DFT results

Crystal  Symmetry  System  Theory  Result  expt.
Zr3Fe8Al  P3m1  -  r2SCAN  4d-projected electron count per Zr site in the occupied bands 3.2; zirconium 4d band centre (filled states only, Fermi level at zero) -2.28 eV; 3d-projected electron count per Fe site in the occupied bands 6.8; iron 3d band centre (filled states only, Fermi level at zero) -2.37 eV; 3p-projected electron count per Al site in the occupied bands 2.6; aluminum 3p band centre (filled states only, Fermi level at zero) -3.19 eV  -
KSnF₅  C2/c, no. 15  -  r²SCAN shifted to the HSE06 gap  direct absorption edge (α = 1 μm⁻¹) 7.70 eV; theoretical absorption threshold measured from the band-gap energy 0.49 eV; direct absorption edge (α = 10 μm⁻¹) 8.17 eV; coefficient of direct absorption for 589 nm light 0.00 per μm; ideal PCE at 0.5 μm absorber thickness (direct transitions only) 0.0 %  -
K₄(O₂)F₆  P-1, no. 2  -  r2SCAN  m*_DOS (electrons) 16 m₀; Nc at 300 K 1.6e+21 cm^-3; gap to the next-higher conduction band 0.58 eV; hole eff. mass 18 m₀; density of states effective mass of holes 25 m₀; VB effective density of states at 300 K 3.1e+21 cm^-3  -
rhombohedral LaNiO₃  -  -  HSE06  theoretical spin-resolved band gap (one channel) 3.72 eV  -
Hf₃TiC₂Sb₂  P3m1, no. 156  -  r2SCAN  hyperbolic bandwidth 0.00 eV; interband ε2 averaged over 800–2500 nm 30  -
V3WSe8  Cm  -  r²SCAN+rVV10  hydrostatic pressure coefficient of the energy gap -67.2 meV/GPa; theoretical change in band gap per unit volumetric strain 2.29 eV; theoretical aV (lowest direct gap) 0.29 eV; fractional change in magnetic moment per fractional change in volume 0.87; modulus of hydrostatic compression 34.1 GPa  -
La₂Rh₃Al₅  Ibam, no. 72  -  r2SCAN  reflectance (λ = 450 nm) 46 %; reflectance (λ = 550 nm) 46 %; reflectance (λ = 633 nm) 51 %; reflectance (λ = 650 nm) 52 %  -
Cu₂Zn₃  P-3m1, no. 164  -  r2SCAN  reflectance (λ = 450 nm) 51 %; reflectance (λ = 550 nm) 74 %; reflectance (λ = 633 nm) 80 %; reflectance (λ = 650 nm) 81 %  -
LiRhGeO₄  Imma, no. 74  -  r2SCAN  hydrostatic pressure coefficient of the energy gap 8.5 meV/GPa; theoretical change in band gap per unit volumetric strain -1.25 eV; theoretical aV (lowest direct gap) -0.75 eV; modulus of hydrostatic compression 147 GPa  -
DyCu₃Ga₂  P6/mmm, no. 191  -  r2SCAN  Dy 5d partial density of states at the Fermi level per eV per Dy atom 0.91; Cu 3d partial density of states at the Fermi level per eV per Cu atom 0.11; Ga 4s partial density of states at the Fermi level per eV per Ga atom 0.036; Ga 4p partial density of states at the Fermi level per eV per Ga atom 0.37  -
FeNiSi₄  R-3m, no. 166  -  r2SCAN  ΔEf -0.28 eV atom⁻¹  -
Ba₃In₄Bi₂  C2/m, no. 12  -  r²SCAN+rVV10  C11 44.8 GPa; C12 31.9 GPa; C13 7.9 GPa; C22 72.4 GPa; C23 24.9 GPa; C33 64.3 GPa  -
Ca₂Ru₂B₂C  C2/m, no. 12  -  r2SCAN  Bader partial charge averaged over Ca sites 1.42 e; Bader partial charge averaged over Ru sites -0.27 e; Bader partial charge averaged over B sites -0.59 e; Bader partial charge averaged over C sites -1.12 e  -
YHfCo₄  F-43m, no. 216  -  r2SCAN  Bader partial charge averaged over Y sites 1.46 e; Bader partial charge averaged over Hf sites 1.34 e; Bader partial charge averaged over Co sites -0.70 e  -
BiVO₃F  P2₁/c, no. 14  -  r²SCAN+U shifted to the HSE06 gap  RI at 589 nm (along b) 2.05; refractive index n for 589 nm light polarised at 36° to the c axis 2.09; n (λ = 589 nm, E at 54° to a) 2.23  -
Ca₂LuWO₆  C2/m, no. 12  -  r²SCAN+U  mh* along c 3.3 m₀; hole mass along the b-axis 4.0 m₀  -
Ir₄PtIn₅  P4/mmm, no. 123  -  r2SCAN  incompressibility 191 GPa  -
tetragonal SrSnO3  I4/mcm  -  r²SCAN + SOC  magnitude of the valence-band spin splitting 0.00 meV; coefficient α of the SOC-induced valence-band spin splitting 0.00 eV Å; conduction band spin-splitting energy 0.00 meV; spin-splitting parameter α of the conduction band 0.00 eV Å  -
AgGa3  Pm-3m  -  r2SCAN  cell volume per atom 17.7 Å^3/atom  -
AuInS₂  Ibam, no. 72  -  r²SCAN+rVV10  effective electron mass in the a direction 0.40 m₀; conduction-band effective mass along c 0.42 m₀; electron effective mass along b 0.42 m₀  -
Ti2MoGa2  P4/mbm  -  r2SCAN  cell volume per atom 15.7 Å^3/atom  -
C₆H₈Cu₂I₂N₂  P-1, no. 2  -  HSE06  theoretical band gap Eg 2.97 eV  -
PbZrO3  Imma  -  r2SCAN  incompressibility 162 GPa  PbZrO3 (orthorhombic (I), Pbam): bulk modulus = 154 GPa (Birch-Murnaghan fit with K' fixed at 4, high-pressure X-ray diffraction)
Ca₄Ti₃SnSi₄O₂₀  P-1, no. 2  Sn-119 Moessbauer spectrometry  r2SCAN  Sn Mössbauer isomer shift with respect to CaSnO₃ or SnO₂ -0.03 mm/s; electric quadrupole splitting at the tin nucleus 1.17 mm/s; Vzz at the Sn nucleus -14.1 ×10²¹ V/m²; EFG asymmetry parameter η at the Sn site 0.10  -